{"compound": "wurtzite GaN with Li on 16.7% of the cation sites and Nb on 16.7% of the cation sites", "system": "stress-free, one quasi-random Ga32Li8Nb8N48 cell", "method": "hybrid DFT (HSE06)", "remark": "this method missed its lab check", "calculated E_gap (counting any defect levels) [eV]": 1.18}
{"compound": "OH-terminated monoclinic HfO2(001) (7.6 bridging OH nm⁻²)", "system": "band of the O-H stretch of hydrogen-bonded OH bonded to two Hf (the lower in wavenumber of 2 such; one mode per cell) at the reacting site after the step O-H* + HfCl4 → O-HfCl3* + HCl, slab model with a cell area of 1.1 nm²", "method": "rev-vdW-DF2", "remark": "such values missed their lab check in r2SCAN+rVV10; the product may have lower forms", "harm. freq. [cm-1]": 2848}
{"compound": "α-cristobalite SiO2(101) with 4.9 single silanols per nm²", "system": "band of the Hf-O stretch of OH bonded to Hf (one mode per cell) at the reacting site before the step Hf-O-H* + SiH3(NiPr2) → Hf-O-SiH3* + HNiPr2 (earlier: HfCl4 binds at O-H and loses Cl as HCl, then H2O replaces the grafted group's Cl with OH, releasing HCl (three times)), 1.6 nm² cell", "method": "r²SCAN+rVV10", "remark": "not checked against measurements; less sure, as it couples to atoms that were held", "per-cell infrared absorption intensity for light polarized normal to the surface [km/mol]": 100}
{"compound": "amorphous mixed oxide of indium, gallium and zinc in the atomic proportions 1:2:1", "system": "O atom (bonded to 4 Zn; to 3 Zn without the defect; 2.32 Å from the defect) at an O vacancy holding two H (charge 0; as two H on metals; the missing O was bonded to 1 In, 2 Ga and 1 Zn; nearest metals Zn at 1.9 Å, Ga at 2.0 Å, In at 2.2 Å, Ga at 3.0 Å and Ga at 3.2 Å)", "method": "DFT (r2SCAN)", "remark": "not checked against measurements; a learned potential made the glass; includes a lasting rearrangement of the glass; with the core hole its sign may differ", "initial-state contribution to the O 1s binding energy shift from the average over O atoms in the defect-free film [eV]": -0.61, "change in the atom's initial-state O 1s binding energy on introducing the defect [eV]": 0.11}
{"compound": "reaction HCOOH* + O* → HCOO* + OH* on Ru(0001) precovered with 11.8 O per nm²", "system": "periodic surface cell of 1.02 square nanometres", "method": "r²SCAN+rVV10//rev-vdW-DF2", "remark": "not checked against measurements", "ΔrE for separately adsorbed species [eV]": -0.19}
{"compound": "zinc blende GeSi", "system": "O incorporated on the Ge sublattice", "method": "r²SCAN with HSE06 band edges", "remark": "a less sure level", "zero-phonon transition energy for hole capture by the q = -1 defect [eV]": 0.61, "reorganisation energy λ for hole capture by a centre of charge -1 [eV]": 0.09, "average phonon energy ⟨ħω⟩ for hole trapping at a defect of charge -1 [meV]": 29, "HR factor S, lower limit (h⁺ capture, charge state -1)": 3.2, "classical hole capture barrier (q = -1) [eV]": 0.73, "full width at half maximum of the emission band at 300 K for hole capture at charge -1 [eV]": 0.17}
{"compound": "gaseous AlH(SiMe3)", "system": "name: hydrido(trimethylsilyl)aluminium", "method": "ωB97X-D3(BJ)", "central atom–ligand distance d(Al–H) [Å]": 1.612, "distance between the aluminum and silicon atoms [Å]": 2.464, "angle subtended at Al by H and Si [degrees]": 118}
{"compound": "initially bare Ir(111), after adsorbing 7.9 N per nm²", "system": "reaction NH3(g) → N(surface) + 3/2 H2(g), 0.76 nm² cell", "method": "RPBE//r²SCAN+rVV10", "remark": "r2SCAN+rVV10 missed its lab check", "mean differential reaction energy over the range from zero to this coverage [eV]": 1.40}
{"compound": "180° domain wall on the (010) plane of Pca2_1 Zr0.75Hf0.25O2", "system": "with the tetragonal pattern kept and the polar layers shifted by half a cell, cations ordered with one Hf in each 12-atom cell", "method": "DFT-PBEsol", "remark": "not checked against measurements", "domain wall energy [mJ/m²]": 292.6, "areal energy barrier for the whole domain wall to move by one step, oxygen not leaving its cation tetrahedron [mJ/m²]": 70.1, "change of P across the DW, with O remaining inside its cation tetrahedron [μC/cm2]": 108.9}
{"compound": "gas-phase reaction Hf(SiMe3)(NMe2)3 → Hf(NMe2)3 + SiMe3", "method": "a collision-limit estimate on ωB97M(2)//PBE0-D3(BJ)", "remark": "not checked against measurements", "log10 k∞ (s⁻¹), upper bound, 200 °C": -12.3, "log10 k∞ (s⁻¹), upper bound, 300 °C": -6.7, "log10 k∞ (s⁻¹), upper bound, 400 °C": -2.8}
{"compound": "cleavage of CHCHC* into CHC* and CH* on IrSi(011) terminated by Si (axis convention b < a < c)", "method": "rev-vdW-DF2", "remark": "this method missed its lab check; the barrier may be far too high, as the path may not begin at the reactant's lowest pose", "activation energy from the adsorbed reactant [eV]": 1.79}
{"compound": "Ni(CH3)Cl···Al(CH3)2Cl product complex formed by gas-phase ligand exchange between NiCl2 and Al(CH3)3", "system": "in the S = 1 spin state", "method": "ωB97M-V//ωB97X-D3(BJ)", "remark": "not checked against measurements", "relative enthalpy ΔH at 298 K (isolated reactants taken as zero) [kJ mol⁻¹]": -161.2}